Simulation summary

gamma-TaON
functional: r²SCAN
per-axis rms displacement of Ta atoms from equilibrium at 0 K: 0.027 Å
per-axis rms displacement of O atoms from equilibrium at 0 K: 0.059 Å
per-axis rms displacement of N atoms from equilibrium at 0 K: 0.053 Å

hexagonal BeNaSb [P6$_3$/mmc]
functional: r²SCAN
per-axis rms displacement of Na atoms from equilibrium at 0 K: 0.078 Å
per-axis rms displacement of Be atoms from equilibrium at 0 K: 0.074 Å
per-axis rms displacement of Sb atoms from equilibrium at 0 K: 0.041 Å